The (100) surface of Mg5Se2Te3 (C2/m) (13.7 Å film) was studied in r²SCAN, where its surface energy equals 0.39 J/m².
Within GGA-PBE, the (100) surface of Ru5Ni (Pmn21) (5.4 Å film) is found to have a surface energy of 3.04 J/m².